an extra Cl atom in amorphous Ta4N5, in one cell, at the most stable site, with nearby atoms Ta 2.48, Ta 2.54, Ta 2.59, Ta 2.64, Ta 2.67, N 2.76, N 2.81 Å away
functional: r²SCAN
remark: a most stable site has a host atom moved to another place, and a lower one may have been missed; a learned potential made the glass
vibrational frequency of Cl in the fixed host (lowest of three modes): 242 cm⁻¹
vibrational frequency of Cl in the fixed host (middle of three modes): 269 cm⁻¹
vibrational frequency of Cl in the fixed host (highest of three modes): 336 cm⁻¹

one additional Cl atom incorporated in an amorphous Ta50Si20N30 matrix, in one cell, at the highest saddle of the easiest endless path, with nearby atoms Si 2.26, Ta 2.39, Ta 2.45, Si 2.46, Ta 2.47, Ta 2.65 Å away
functional: r²SCAN
remark: a learned potential made the glass; no mode is imaginary here, as the unstable one also moves the host
vibrational frequency of Cl in the fixed host (lowest of three modes): 200 cm⁻¹
vibrational frequency of Cl in the fixed host (middle of three modes): 280 cm⁻¹
vibrational frequency of Cl in the fixed host (highest of three modes): 359 cm⁻¹

atomic chlorine incorporated interstitially just below the (0001)-oriented Ti surface, Cl coverage of 1.9 atoms/nm², most favorable site at most 2.15 Å beneath the surface
functional: rev-vdW-DF2
remark: magnetic, but relaxed without spin
vibrational frequency of Cl in the fixed host (lowest of three modes): 242 cm⁻¹
vibrational frequency of Cl in the fixed host (middle of three modes): 278 cm⁻¹
vibrational frequency of Cl in the fixed host (highest of three modes): 319 cm⁻¹